First-principles data

rock-salt carborundum by non-SCC DFTB (tight binding) => relative energy E_rel (reference: R3m structure) 896.0 meV atom⁻¹